DFT results

| Compound | Symmetry | Case | Method | Remark | Result |
|---|---|---|---|---|---|
| Al2Ga5N7 | Imm2, #44 | - | r2SCAN+SOC | doubtful: it includes the strain energy of another functional's geometry | heat of formation -0.9 eV/atom |
| Cs3TcO4 | I-42m | - | SG4 | - | mean atomic volume 24 Å³ per atom |
| InPd3 | Pm-3m, #221 | Sc substitutional on Pd (Sc_Pd), on 1 of 24 sublattice sites | MACE-MPA-0 (machine-learned potential) | - | substitution energy -2.1 eV |
| LuCa2SbO6 (11-20) surface | R-3, #148 | slab thickness = 8.6 Å | PBEsol+D3 | - | ionisation energy 5.6 eV |
| ordered Ga0.75Al0.25Se | P3m1, #156 | As substitutional on Se (As_Se) (site 5 of 8), on 1 of 24 sublattice sites | HSE06+D3(BJ) | - | calculated largest eigenvalue gap in the neighborhood of the Fermi level 0.732 eV; calculated highest occupied to lowest unoccupied eigenvalue gap 0.000 eV; maximum site-projected spin moment 0.227 μ_B |
| Os2YSi2 | I4/mmm, #139 | - | GGA-PBEsol | - | electronic density of states near the Fermi level (within about 0.4 eV) 0.575 states/eV per atom |
| CoFeTi6 | C2/m, #12 | - | r²SCAN | - | electronic density of states near the Fermi level (within about 0.4 eV) 1.046 states/eV per atom; ΔH_mix relative to Ti3Fe (Immm) and Ti3Co (Immm) 3.315 meV per atom |
| AlHf3N | Cmcm, #63 | As substitutional on Al (As_Al), on 1 of 6 sublattice sites | r²SCAN | - | a-axis lattice constant 3.315 Å; b-axis lattice constant 11.34 Å; c lattice constant 8.766 Å; average of the 8 shortest interatomic distances from the doping site 2.819 Å; relative variation of the volume per atom -0.844 % |
| VHf3Se6Te2 | Pm, #6 | free-standing 2D crystal, 1-layer-thick film | r2SCAN+D3(BJ) | - | total magnetic moment per atom 0.1 μ_B/atom |
| Mg4NiAu2 | R-3m | (10-10) surface, 5.2 Å film | DFT-LDA | - | electron work function 3.9 eV |
| Zn5CdS5Se | Cm, #8 | neutral Se-on-S antisite defect (Se_S) (site 3 of 5), 36-atom supercell | HSE | - | calculated largest eigenvalue gap in the neighborhood of the Fermi level 2.529 eV; calculated highest occupied to lowest unoccupied eigenvalue gap 2.529 eV |
| GaMoTa2 | P4/mmm, #123 | Sn substitutional on Ga (Sn_Ga), on 1 of 8 sublattice sites | GGA-PBEsol | - | electronic density of states near the Fermi level (within about 0.4 eV) 0.593 states/eV per atom |